According to r²SCAN, Ga3Ag4Mg (space group C2/m) has a volume of 17.3 Å³ per atom.